Within HSE06, a Fe dopant on a Ga site in GaN (charge -1, spin 2, about Cs symmetry, nucleus: Ga with 4 N at 1.90 to 1.96 Å, 3.18 Å from the atom with the most spin, mean of 2 alike) is found to have a quadrupole coupling eQVzz/h of ⁶⁹Ga of -13.0 MHz, a field-gradient asymmetry η of 0.22, a net spin on the atom (in its Voronoi cell) of 0.006 electrons, a net s spin on the atom (in its PAW sphere) of 0.001 electrons, a net p spin on the atom (in its PAW sphere) of 0.001 electrons and a net d spin on the atom (in its PAW sphere) of 0.002 electrons.